Calculated properties

HSE run on bcc tantalum, uniaxial strain ε = +2% along [001] finished: density of states within about 0.2 eV of the Fermi level = 1.068 states/eV per atom, mean Fermi velocity = 7.057 10⁵ m/s
SCAN run on Al3Hf2Ta2 (P6/mmm) finished: density of states within about 0.2 eV of the Fermi level = 0.632 states/eV per atom